Computed values

tetragonal ordered Mg0.5Zn0.5Se (P-4m2, tetragonal), Sn at the Zn position (Sn_Zn), chemically ordered alloy
functional: DD-RSH-CAM
photoluminescence linewidth at 300 K for recombination of a conduction-band electron with the defect in charge state +2: 0.44 eV

zircon-type ZrSiO4, F-vacancy pair (F_O–V_O), charge state -1
functional: r²SCAN
Bader charge on a single Si atom at 1.4 Å from the defect centre: 1.12 e
Bader charge on a single Zr atom at 1.9 Å from the defect centre: 2.52 e
q_Bader(O) averaged over 4 atoms 2.5 Å from the defect center: -1.48 e
q_Bader(O) averaged over 2 atoms 3.1 Å from the defect center: -1.50 e
Bader charge on a single Zr atom at 3.1 Å from the defect centre: 2.37 e
Bader charge on a single Zr atom at 3.3 Å from the defect centre: 2.75 e